DFT (r2SCAN) predicts that tetragonal GeMn2Ru4Si (P4/mmm) has a lowest optical-branch frequency at the BZ center (negative for an imaginary mode) of 144.9 cm⁻¹.